crystal & symmetry & functional & result \\
\hline
tetragonal Ba$_2$Sc$_2$Bi$_2$S (barium scandium bismuth sulfide) & I4/mmm, #139 & DFT (r2SCAN) & average spin moment m$_s$ per Sc site including the moments it induces 0.64 μB \\
InCrVF6 & P312 & r²SCAN+U & average spin moment m$_s$ per Cr site including the moments it induces 3 μB; average spin moment m$_s$ per V site including the moments it induces 3 μB \\